Computed values

AuFeO2 (R-3m, no. 166) by HSE → energy of formation -1.05 eV per atom